DFT results

Task: estimate the r2SCAN+D3(BJ) result for BeCu2GeTe3Se (space group P1).
Answer: E_mix (ref. BeCu2GeTe4 and BeCu2GeSe4, both I-4) 12.39 meV atom⁻¹

Task: estimate the r2SCAN+D3(BJ) result for BeCu2GeTe2Se2 (space group C2).
Answer: E_mix (ref. BeCu2GeTe4 and BeCu2GeSe4, both I-4) 25.51 meV atom⁻¹